Calculations on As on Se's site in K2PtSe2 (Immm) with the study of a defect (r2SCAN+rVV10, against HSE06's band edges) yield a ΔE_f of the defect at midgap under optimal growth conditions for its formation of 0.84 eV.